First-principles data

Task: estimate the HISS result for the neutral point defect Zn(i) in tetragonal Sr2Zn3Al4Si (P-4m2) (30-atom cell).
Answer: density of states within about 0.4 eV of the Fermi energy 0.240 states/eV per atom

Task: estimate the r²SCAN result for the (10-11) surface of Au4InGa2 (R-3m) (10.9 Å film).
Answer: ⟨d_NN⟩ 2.614 Å, distance between the top and bottom atomic planes of the slab 9.336 Å and minimum distance between any two atoms 2.511 Å

Task: estimate the PBEsol result for a (010) slab of monoclinic ordered Mg0.2Cd0.8Se0.2Te0.8 (Cm) (9.1 Å film).
Answer: EA 3.89 eV

Q: What does PET-MAD-S 1.6 (machine-learned potential) give for the (100) surface of SrS3 (P-421m) (16.6 Å film)?
A: The surface energy is 0.41 J/m2.

Task: estimate the optB86b-vdW result for triclinic BaWN3 (P1).
Answer: calculated largest energy gap near the Fermi level 0.900 eV and calculated energy gap between occupied and unoccupied states 0.900 eV

Task: estimate the rev-vdW-DF2 result for the point defect Bi(Ag) in tetragonal Ti2Ag (I4/mmm) (1 in 9).
Answer: substitution energy 0.39 eV

Q: What does r²SCAN give for a (11-20) slab of rhombohedral MnFeNi2 (R3m) (6.1 Å film) (remark: doubtful)?
A: The work function Φ is 3.98 eV.

Q: What does HSE06 give for the point defect Sb(S) (site 1 of 3) in monoclinic ordered ZnS0.5Se0.5 (Pm) (1 in 6)?
A: The calculated energy gap between occupied and unoccupied states is 0.000 eV.

Task: estimate the r²SCAN result for the point defect Ag(In) in rhombohedral Rh3In3Ga (R-3m) (16.7% Ag).
Answer: density of states within about 0.4 eV of the Fermi energy 0.442 states/eV per atom

Q: What does PBEsol give for MnFe2Co3 (P4/mmm)?
A: The total magnetic moment per atom is 2.26 μB per atom.

Task: estimate the optPBE-vdW result for a (110) slab of monoclinic TiTa2Te4 (C2/m) (3.5 Å film) (remark: doubtful: it includes the strain energy of another functional's geometry).
Answer: surface energy 0.76 J/m2

Q: What does HSE06 give for a (001) slab of orthorhombic Hf2Au8Zn (Immm) (12.7 Å film)?
A: The calculated band gap E_g is 0.00 eV.

Q: What does r²SCAN give for a (11-20) slab of hexagonal YScCS (P63mc) (7.1 Å film)?
A: The surface energy is 1.52 J/m2.

Q: What does r²SCAN give for the neutral point defect V(Cu) in tetragonal ZrIr2Cu (P4/mmm) (32-atom cell)?
A: The density of states within about 0.4 eV of the Fermi energy is 0.736 states/eV per atom.

Task: estimate the LDA result for the point defect Si(P) in tetragonal ordered In0.25Ga0.5Al0.25P (I-4) (1 in 16) (remark: doubtful: it includes the strain energy of another functional's geometry).
Answer: substitution energy 1.88 eV

Q: What does SG4 give for orthorhombic Mg3CuZn2CdSi2 (Amm2)?
A: The density of states within about 0.4 eV of the Fermi energy is 0.317 states/eV per atom.

Q: What does MS1 give for a slab cut parallel to the (100) plane of NbNiAs (about 9 Å thick, with P for the outermost As)?
A: The density of states within about 0.2 eV of the Fermi energy is 0.531 states/eV per atom.

Q: What does PBEsol give for a (100) slab of tetragonal BPSe4 (I-4) (5.6 Å film)?
A: The ionization energy is 5.61 eV.

Task: estimate the r²SCAN result for a (100) slab of orthorhombic PdAu (Pmma) (7.0 Å film).
Answer: ⟨d_NN⟩ 2.803 Å, distance between the top and bottom atomic planes of the slab 4.747 Å and minimum distance between any two atoms 2.802 Å

Q: What does LDA give for the (10-10) surface of Mg4NiAu2 (R-3m) (5.2 Å film)?
A: The calculated band gap E_g is 0.00 eV.

Q: What does HSE06 give for orthorhombic Ca4PdN2 (Cmcm)?
A: The calculated largest energy gap near the Fermi level is 0.684 eV and the calculated energy gap between occupied and unoccupied states is 0.684 eV.

Q: What does vdW-DF3-opt2 give for tetragonal Hf3Te2 (I4/mmm)?
A: The ΔE_f is -0.60 eV/atom.

Q: What does r²SCAN give for tetragonal Mg6VZnO8 (P4/mmm)?
A: The largest single-site spin moment (m_max) is 2.365 μ_B.

Task: estimate the N12 result for the point defect As(Sn) in hexagonal Zr6IrSn2 (P-62m) (1 in 6) (remark: doubtful: it includes the strain energy of another functional's geometry).
Answer: substitution energy -0.94 eV